Computed values

Task: estimate the SevenNet-0+D3(BJ) (machine-learned potential) result for rhombohedral BiSbTe3 (R3m).
Answer: energy difference ΔE with respect to the R-3m arrangement having 0% dissimilar-atom pairs 0.405 meV per atom